First-principles data

BaAg3S3 (P63/m); r2SCAN+rVV10; calculated band gap 0.00 eV
MgMo3S4 (P-1); HSE06; calculated band gap 1.89 eV
Sr2PtSi3 (P6/mmm); r2SCAN; calculated band gap 0.00 eV
K2Co2PtO6 (C2/m); HSE06; calculated band gap 3.93 eV
Nd3UO6Cl3 (P63/m); HSE06 (remark: 4f levels left out); calculated band gap 3.00 eV
Sr3PbS4 (Pmmm); HSE06; calculated band gap 2.80 eV
BSeCl (C2/m); r2SCAN+rVV10; calculated band gap 2.37 eV
LiMn2SbO6 (R3); HSE06; calculated band gap 1.89 eV
Pd2ZrSn (Fm-3m); HSE06; calculated band gap 0.00 eV
KCdSb (P4/nmm); HSE06; calculated band gap 0.37 eV
BaIn2P2 (R-3m); r2SCAN+rVV10; calculated band gap 0.47 eV
PbEuI4 (C2/m); r2SCAN+rVV10; calculated band gap 0.75 eV